DFT results

Formula; Symmetry; Case; Method; Remark; Result; experiment
Ga2Ir2La; I4/mmm; -; vdW-DF-cx; -; density of states within about 0.4 eV of the Fermi level 0.457 states/eV per atom; -
CoMoGe4; Pmc21; neutral Mo self-interstitial, relative to the pure elements, supercell of 24 atoms; PBEsol; -; defect formation energy 3.21 eV; -
NbTa3P4; Imm2; -; PBEsol; -; density of states within about 0.4 eV of the Fermi level 0.228 states/eV per atom; -
CoIr2Ru; I-4m2; Ag-on-Ir substitution (site 1 of 2), 1 in every 16 substituted; PBEsol; doubtful; "lattice constant a 3.721 Å; lattice constant c 7.515 Å; mean distance from the doped site to its 12 nearest neighbours 2.687 Å; change in volume per atom 0.600 %"; -
TiN; -; Lu-on-Ti substitution, 1 in every 16 substituted; PBEsol; -; density of states within about 0.4 eV of the Fermi level 0.383 states/eV per atom; -
WTiO5(010) surface; Cm; 5.7 Å thick film; HSE06; -; electron affinity 4.92 eV; -
MoZrHfN3; P63mc; W-on-Mo substitution, 1 in every 8 substituted; HSE06; -; substitution energy 0.08 eV; -
GaCuPdY3Mg3; P-6; Cd-on-Cu substitution, 25% Cd-doped; LDA; -; density of states within about 0.4 eV of the Fermi level 0.720 states/eV per atom; -
Al4Ga3P7; R3; neutral P-site vacancy (next to 2 Al and 2 Ga), relative to the pure elements, supercell of 28 atoms; LDA; doubtful: it includes the strain energy of another functional's geometry; defect formation energy 4.18 eV; -
LaRuIn4; Pmma; (001) surface, 7.4 Å film; PBEsol; -; surface energy 1.03 J/m2; -
Au2Cs3Br(110) surface; P4/mmm; 11.9 Å thick film; r²SCAN; -; surface energy 0.17 J/m2; -
HfPbO3; Ima2; neutral O-site vacancy (2-fold site), relative to the pure elements, supercell of 30 atoms; SevenNet-l3i5 (machine-learned potential); doubtful; defect formation energy 4.17 eV; -
Ga4N3As; Cm; (010) surface, 8.4 Å film; PBEsol; -; electron affinity 4.45 eV; -
θ-Al2O3; C2/m; H substituting for O (site 1 of 3), 4.17% H; MS1; -; "net spin moment of the cell 1 μB; largest spin moment on one atom 0.150 μB"; -
Fe2Pt9Zn; P4/mmm; neutral Pt vacancy (site 1 of 4), 48-atom cell, from the pure elements; r²SCAN+rVV10; doubtful: it includes the strain energy of another functional's geometry; defect formation energy 1.64 eV; -
SnHf4C2Se(11-20) surface; P-6m2; 8.4 Å thick film; HSE06; -; density of states within about 0.2 eV of the Fermi level 0.341 states/eV per atom; -
FrAlGe; P4/nmm; -; HSE12; doubtful; density of states within about 0.4 eV of the Fermi level 0.084 states/eV per atom; -
M'-type TaGdO4; -; La-on-Ta substitution, 1 in every 4 substituted; PBEsol; -; "net spin moment of the cell 26 μB; largest spin moment on one atom 6.843 μB"; -
AlTi2(10-10) surface; P63/mmc; 15.6 Å thick film; PBEsol; -; surface energy 2.43 J/m2; -
Bi6Ca4O13; Pm; Na-on-Ca substitution, 1 in every 8 substituted; HSE06; -; "lattice constant a 7.223 Å; lattice constant b 17.56 Å; lattice constant c 5.931 Å; mean distance from the doped site to its 7 nearest neighbours 2.567 Å; change in volume per atom -0.142 %"; -
rutile PbO2(001) surface; -; 6.8 Å thick film; HSE06; -; computed band gap 1.27 eV; bulk PbO2 (β, P42/mnm): optical gap = 1.7 eV
TaFe; Pm-3m; -; PBEsol; -; "lattice constant a 3.027 Å; density 14.18 g/cm³; mean distance to the nearest neighbour 2.622 Å; shortest distance between two atoms 2.622 Å"; -
In2Rh3Mg(10-10) surface; P-3m1; 3.9 Å thick film; r²SCAN+D3(BJ)-ATM; -; work function 4.52 eV; -
Hf3P; Cmcm; neutral H interstitial defect, periodic cell with 24 atoms; rev-vdW-DF2; -; density of states within about 0.4 eV of the Fermi level 0.583 states/eV per atom; -